When TiRu2CN2 [P-3m1] is calculated with r2SCAN+SOC, the density of states within about 0.2 eV of the Fermi level is 0.673 states/eV per atom. When Ba2SrZn2 [P-3m1] is calculated with DFT (r2SCAN), the density of states within about 0.2 eV of the Fermi level is 1.092 states/eV per atom, the Drude plasma energy (mean over directions) is 2.923 eV, the Drude plasma energy (in the basal plane) is 2.650 eV, the Drude plasma energy (along c) is 3.405 eV, the resistivity times mean free path, ρλ (mean over directions) is 20.60 10⁻¹⁶ Ω m² and the resistivity times mean free path, ρλ (in the basal plane) is 23.70 10⁻¹⁶ Ω m².